First-principles data

At the TASK level, an N vacancy near the Si3N4/polar-GaN interfaces (interface 1 between GaN (Ga face, (0001)) and amorphous Si3N4, 5.1 Å into the Si3N4) (remark: one site in one model; includes a wider rearrangement of the stack; the same calculation in HSE06 missed its lab check) shows a thermodynamic charge transition level ε(+1/0) referenced to the GaN valence band maximum of 2.09 eV.